Calculated properties

formula; space group; method; remark; result
IrSnS4; P2/m, No. 10; MS0; doubtful: it includes the strain energy of another functional's geometry; E_f -0.30 eV/atom
LaAgO2; P63/mmc; hybrid DFT (HSE06); -; calculated bandgap energy 4.22 eV